Calculated properties

Crystal & Space group & System & Theory & Calculated bandgap energy [eV] & observed \\
\hline
CsPb2F5 & I4/mmm & - & DFT (LDA) & 3.7 & - \\
Hf2ZrIrAu2Al3 & No. 38 & (010) slab, 11.6-Å-thick slab & DFT (PBEsol) & 0.0 & - \\
silicon monotelluride (SiTe) & No. 36 & ultrathin sheet, 3L & HSE06+D3 & 1.1 & bulk SiTe (amorphous): optical gap = 1.24 eV (mobility edge to mobility edge transition, pump-probe reflectivity) \\
Cu3IrIn8 & Pm-3m & - & DFT (PBEsol) & 0.0 & - \\